Calculated properties

* Fe2 Ni1 Y5 (P3m1): r2SCAN density 4.89 g/cm^3, energy above the convex hull of competing phases 157 meV atom⁻¹, E_coh 4.27 eV/atom, density of states at the Fermi level 0.75 per eV per atom
* Cu3 In2 Sb4 (C2/m): r2SCAN+rVV10 density 7.31 g/cm^3, energy above the convex hull of competing phases 80 meV atom⁻¹, E_coh 3.22 eV/atom, density of states at the Fermi level 0.29 per eV per atom
* Co2 Cu1 Ga4 (P4/mmm): r2SCAN density 8.30 g/cm^3, energy above the convex hull of competing phases 49 meV atom⁻¹, E_coh 3.67 eV/atom, density of states at the Fermi level 0.33 per eV per atom
* Au4 La2 O2 Ti1 (P2₁/m): r2SCAN+rVV10 density 11.25 g/cm^3, energy above the convex hull of competing phases 67 meV atom⁻¹, E_coh 5.54 eV/atom, density of states at the Fermi level 0.33 per eV per atom
* C3 Cr4 Nb2 (P3̄m1): r2SCAN density 6.90 g/cm^3, energy above the convex hull of competing phases 218 meV atom⁻¹, E_coh 5.59 eV/atom, density of states at the Fermi level 0.31 per eV per atom
* ScCoNi3As4 (P3m1): r2SCAN+rVV10 density 7.15 g/cm^3, E_coh 4.47 eV/atom, density of states at the Fermi level 0.499 per eV per atom
* In3 S4 Sb1 (Pnma): r2SCAN+rVV10 density 4.80 g/cm^3, energy above the convex hull of competing phases 59 meV atom⁻¹, E_coh 3.49 eV/atom
* Ba1 Cr1 O6 Ru1 Sr1 (P3m1): r2SCAN density 6.27 g/cm^3, energy above the convex hull of competing phases 16 meV atom⁻¹, E_coh 5.46 eV/atom
* Pd2S (Fmm2): r2SCAN+rVV10 density 8.14 g/cm^3, energy above the convex hull of competing phases 54 meV atom⁻¹, E_coh 4.28 eV/atom, density of states at the Fermi level 0.63 per eV per atom
* N2 Ta1 Zn1 (P2₁/m): r2SCAN density 8.76 g/cm^3, energy above the convex hull of competing phases 77 meV atom⁻¹, E_coh 5.57 eV/atom
* O16 Ti3 V10 (R3̄m): r2SCAN+U density 4.84 g/cm^3, energy above the convex hull of competing phases 4 meV atom⁻¹
* Be2Bi3 (P-3m1), no spin: r2SCAN+rVV10 density 8.65 g/cm^3, E_coh 2.93 eV/atom, density of states at the Fermi level 0.338 per eV per atom
* Bi2PdHfO6 (P1): r2SCAN+rVV10 density 9.04 g/cm^3, energy above the convex hull of competing phases 163 meV atom⁻¹, E_coh 5.13 eV/atom
* MnAu4 (I4/m): r2SCAN density 16.42 g/cm^3, energy above the convex hull of competing phases -11 meV atom⁻¹, E_coh 3.58 eV/atom, density of states at the Fermi level 0.29 per eV per atom [expt.: density = 16.7 g/cm³ (ordered tetragonal)]
* Pd5Ag2Si3 (Cm): r2SCAN density 9.17 g/cm^3, energy above the convex hull of competing phases 46 meV atom⁻¹, E_coh 4.49 eV/atom, density of states at the Fermi level 0.23 per eV per atom
* Fr5InTe4 (C2): r2SCAN+rVV10 density 5.62 g/cm^3, energy above the convex hull of competing phases 15 meV atom⁻¹
* La2MgSnTe6 (C2/m): r2SCAN+rVV10 density 6.24 g/cm^3, energy above the convex hull of competing phases 83 meV atom⁻¹, E_coh 4.04 eV/atom, density of states at the Fermi level 0.19 per eV per atom
* Hf4 Pt1 Si5 (Cm): r2SCAN density 10.57 g/cm^3, energy above the convex hull of competing phases 83 meV atom⁻¹, E_coh 6.23 eV/atom, density of states at the Fermi level 0.23 per eV per atom
* Rh1 Ta1 Zn1 (Cmcm): r2SCAN density 12.97 g/cm^3, energy above the convex hull of competing phases 193 meV atom⁻¹, E_coh 5.25 eV/atom, density of states at the Fermi level 0.89 per eV per atom
* Cu1 P1 Pd1 (P6̄2m): r2SCAN+rVV10 density 8.31 g/cm^3, E_coh 4.23 eV/atom, density of states at the Fermi level 0.329 per eV per atom
* CoGaAl2 (Cm): r2SCAN density 5.30 g/cm^3, energy above the convex hull of competing phases 8 meV atom⁻¹, E_coh 4.01 eV/atom
* O8 Rh4 Tc1 (R3̄m): r2SCAN density 6.93 g/cm^3, energy above the convex hull of competing phases 285 meV atom⁻¹, E_coh 4.71 eV/atom, density of states at the Fermi level 0.45 per eV per atom
* LaW2N3 (Cmmm): r2SCAN density 11.41 g/cm^3, E_coh 6.69 eV/atom, density of states at the Fermi level 0.25 per eV per atom
* Cl2 F6 O1 (P2₁2₁2₁): r2SCAN+rVV10 density 2.46 g/cm^3, E_coh 1.84 eV/atom